DFT results

With r2SCAN on HSE06 geometries, we obtain for B_C–B_C in 4H-SiC [P6₃mc] (4H polytype, charge -1, spin 1/2, on the quasi-cubic site of C and the quasi-cubic site of C, about Cs symmetry, nucleus: C with 4 Si at 1.84 to 1.89 Å, 3.1 Å from the atom with the most spin) a net unpaired spin inside the atomic Voronoi polyhedron of 0.020 electrons. With PBEsol on HSE06 geometries, we obtain for Fe_In in bixbyite In₂O₃ (charge +2, spin 3/2, on the In site with 6 O at a mean 2.18 Å, about S6 symmetry, nucleus: In with 6 O at 2.10 to 2.33 Å, 3.33 Å from the atom with the most spin, mean of 6 alike) a net unpaired spin inside the atomic Voronoi polyhedron of 0.007 electrons. With HSE06, we obtain for Nb on Si's site in alpha-quartz SiO2 [P3221] (charge -1, spin 1, about C2 symmetry, nucleus: Nb with 4 O at 1.97 to 2.02 Å, part of the defect and with the most spin) a net unpaired spin inside the atomic Voronoi polyhedron of 1.552 electrons, an atomic s spin population ρ_s (PAW sphere) of 0.022 electrons, a l = 1 component of the spin population in the atom's PAW sphere of 0.008 electrons and a d contribution to the site's PAW-sphere spin magnetisation of 1.458 electrons. Calculations on Sb_Si–C_Si in c-Si (charge 0, spin 1/2, about C3v symmetry, nucleus: Si with 4 Si at 2.35 to 2.37 Å, 3.49 Å from the atom with the most spin, mean of 3 alike) with HSE06 yield a net unpaired spin inside the atomic Voronoi polyhedron of 0.015 electrons, an atomic s spin population ρ_s (PAW sphere) of 0.001 electrons, a l = 1 component of the spin population in the atom's PAW sphere of 0.001 electrons and a d contribution to the site's PAW-sphere spin magnetisation of 0.001 electrons. Calculations on V_O in tetragonal rutile SnO₂ (charge +1, spin 1/2, about C2v symmetry, nucleus: Sn with 6 O at 2.05 to 2.09 Å, 3.7 Å from the atom with the most spin, mean of 4 alike) with HSE06 yield a net unpaired spin inside the atomic Voronoi polyhedron of 0.004 electrons, an atomic s spin population ρ_s (PAW sphere) of 0.005 electrons, a l = 1 component of the spin population in the atom's PAW sphere of 0.001 electrons and a d contribution to the site's PAW-sphere spin magnetisation of 0.001 electrons. With PBEsol on HSE06 geometries, we obtain for V_O in hafnon (HfSiO₄) (charge -1, spin 1/2, about Cs symmetry, nucleus: Si with 4 O at 1.59 to 1.64 Å, 3.16 Å from the atom with the most spin) (remark: this charge is never the stable one) a net unpaired spin inside the atomic Voronoi polyhedron of 0.009 electrons. With DD-PBE0 on HSE06 geometries, we obtain for interstitial Ta in beta-Si3N4 [P63/m] (charge 0, spin 1/2, about S6 symmetry, nucleus: Si with 4 N at 1.72 to 1.74 Å, 4.55 Å from the atom with the most spin, mean of 6 alike) a net unpaired spin inside the atomic Voronoi polyhedron of 0.000 electrons. Calculations on Mo_Hf in monoclinic HfO₂ [P2₁/c] (charge -1, spin 3/2, about C1 symmetry, nucleus: Hf with 7 O at 2.03 to 2.24 Å, 3.35 Å from the atom with the most spin) with HSE06 yield a net unpaired spin inside the atomic Voronoi polyhedron of 0.007 electrons and a d contribution to the site's PAW-sphere spin magnetisation of 0.007 electrons.